With HSE06 hybrid DFT, we obtain for a Ba_Mg center in magnesia (MgO) (Fm3̄m) (neutral) a radial distance R of the 6 nearest O atoms from Ba of 2.33 Å and a radial force constant k_r between Ba and each of its 6 nearest O neighbours of 9.3 eV/Å².